DFT results

Within r²SCAN+rVV10, TlHgIrCl6 (P312) is found to have an electron DOS effective mass of 1.2 m₀, a NC (300 K) of 3.1e+19 cm^-3, an E_CB2 − E_CB1 of 0.63 eV, a hole effective mass mp* of 2.0 m₀, a density-of-states mass md* for holes of 3.3 m₀ and an effective DOS Nv (T = 300 K) of 1.5e+20 cm^-3.

Within r2SCAN, Sr2Pd4Ge3P (P-4m2) is found to have a mean Bader effective charge QB of Sr of 1.42 e, a mean Bader effective charge QB of Pd of -0.59 e, a mean Bader effective charge QB of Ge of 0.01 e and a mean Bader effective charge QB of P of -0.52 e.